Calculated properties

[HSE06] Zn4SeS3 (P-43m), Si replacing S, an ordered alloy: Si–S nearest-neighbour bond length for charge +4 = 2.27 Å, displacement of Si from the lattice site in charge state +4 = 1.99 Å, Si–S nearest-neighbour bond length for charge +2 = 2.25 Å, displacement of Si from the lattice site in charge state +2 = 1.34 Å, Si–Zn nearest-neighbour bond length for charge 0 = 2.43 Å, displacement of Si from the lattice site in charge state 0 = 0.00 Å